Simulation summary

MACE-MPA-0 (machine-learned potential) gives Ta3Nb3Mo2WMn3 (Imm2) a shear modulus (VRH average) of 91.43 GPa, a Young's modulus (Voigt–Reuss–Hill average) of 245.4 GPa, a highest Gamma-point phonon wavenumber of the calculated cell of 234.1 cm-1, a ΔE_mix vs. F-43m TaNbMoMn and F-43m TaNbWMn of 1.709 meV atom⁻¹, a Poisson's ratio νH in the Hill approximation of 0.342 and a longitudinal sound speed in the polycrystalline material of 5.651 km/s.